First-principles data

Q: What does DFT-PBEsol give for the (10-11) surface of CdAl4 [R-3m] (7.5 Å film)?
A: The surface formation energy is 0.9 J m-2.

Task: estimate the EAM (force field) result for the orthorhombic PdNiAg₂ (110) surface [Pmmm, No. 47] (9.1 Å film).
Answer: surface formation energy 1.1 J m-2

Task: estimate the DFT-PBE result for the orthorhombic Mg₂ZnO₃ (010) surface [Immm, No. 71] (8.5 Å film).
Answer: surface formation energy 0.8 J m-2

Task: estimate the DFT-PBE result for the orthorhombic TiMo (010) surface [Cmmm, No. 65] (7.0 Å film).
Answer: surface formation energy 2.2 J m-2

Task: estimate the MEAM (force field) result for a (001) slab of titanium(III) nitride (TiN) (8.4 Å film).
Answer: surface formation energy 1.8 J m-2

Task: estimate the DFT-PBE result for the rhombohedral GaAlP₂ (112̄0) surface [R3m, No. 160] (7.7 Å film) (remark: doubtful: it includes the strain energy of another functional's geometry).
Answer: surface formation energy 0.8 J m-2

Task: estimate the DFT-PBEsol result for a (001) slab of platinum (Pt) (4.0 Å film) (remark: doubtful: it includes the strain energy of another functional's geometry).
Answer: surface formation energy 2.3 J m-2
Experiment gives Pt (Fm-3m) a mean surface energy of 2.28 J/m² (at the melting point).

Q: What does DFT-r2SCAN give for the (11-20) surface of RuRh [R-3m] (5.4 Å film) (remark: doubtful: it includes the strain energy of another functional's geometry)?
A: The surface formation energy is 2.8 J m-2.

Task: estimate the MACE-MPA-0 (machine-learned potential) result for the rhombohedral MgZnSe₂ (101̄0) surface [R3̄m, No. 166] (4.4 Å film).
Answer: surface formation energy 0.3 J m-2

Q: What does PET-OMat-S (machine-learned potential) give for the rhombohedral CoNiSi₄ (112̄0) surface [R3̄m, No. 166] (3.8 Å film)?
A: The surface formation energy is 1.4 J m-2.

Q: What does DFT-r2SCAN give for the trigonal In₃P₂As (112̄0) surface [P3m1, No. 156] (8.4 Å film)?
A: The surface formation energy is 0.6 J m-2.

Q: What does PET-OMat-S+D3(BJ) (machine-learned potential) give for a (110) slab of zinc telluride (ZnTe) (10.9 Å film)?
A: The surface formation energy is 0.5 J m-2.
Experimentally, it has a surface energy of 0.56 J/m² ((110) face, fracture energy, fracture experiments).

Q: What does DFT-r2SCAN give for the tetragonal Hf₄NbC₅ (110) surface [I4/mmm, No. 139] (4.6 Å film) (remark: doubtful: it includes the strain energy of another functional's geometry)?
A: The surface formation energy is 1.9 J m-2.

Q: What does DFT-PBE give for the tetragonal HfNi₄As₂ (001) surface [P4₂/mnm, No. 136] (5.6 Å film)?
A: The surface formation energy is 1.6 J m-2.

Q: What does PBE+D4 give for the monoclinic BaCa₅ (100) surface [C2/m, No. 12] (9.8 Å film) (remark: doubtful: it includes the strain energy of another functional's geometry)?
A: The surface formation energy is 0.5 J m-2.

Q: What does DFT-PBE give for the trigonal Mg₃Cd₃S₃Te₂Se (101̄0) surface [P31m, No. 157] (13.0 Å film)?
A: The surface formation energy is 0.2 J m-2.

Q: What does DFT-PBEsol give for the body-centered cubic elemental potassium (111) surface (12.1 Å film) (remark: doubtful: it includes the strain energy of another functional's geometry)?
A: The surface formation energy is 0.1 J m-2.
As measured, K (bcc, Im-3m) has a mean surface energy of 0.149 J/m².

Q: What does SevenNet-l3i5 (machine-learned potential) give for the (001) surface of PdAl [P213] (9.8 Å film)?
A: The surface formation energy is 1.3 J m-2.

Q: What does BLYP give for the (100) surface of ZrPtSi2 [Pmn21] (8.2 Å film) (remark: doubtful: it includes the strain energy of another functional's geometry)?
A: The surface formation energy is 0.5 J m-2.

Task: estimate the MACE-MPA-0 (machine-learned potential) result for a (010) slab of orthorhombic ditantalum pentoxide (Ta₂O₅) [Cmmm, No. 65] (19.7 Å film).
Answer: surface formation energy 0.7 J m-2

Q: What does vdW-DF2 give for the hexagonal RhCo (101̄0) surface [P6₃/mmc, No. 194] (9.0 Å film) (remark: doubtful: it includes the strain energy of another functional's geometry)?
A: The surface formation energy is 1.6 J m-2.

Q: What does DFT-PBE give for the tetragonal TiMoN (110) surface [I4₁md, No. 109] (5.9 Å film) (remark: doubtful: it includes the strain energy of another functional's geometry)?
A: The surface formation energy is 2.7 J m-2.

Q: What does PET-OMat-S (machine-learned potential) give for the (100) surface of Rh3Te2 [Cmcm] (5.5 Å film)?
A: The surface formation energy is 0.8 J m-2.

Task: estimate the DFT-PBE result for the (010) surface of ZrTiN2 [Pmmn] (4.5 Å film).
Answer: surface formation energy 1.3 J m-2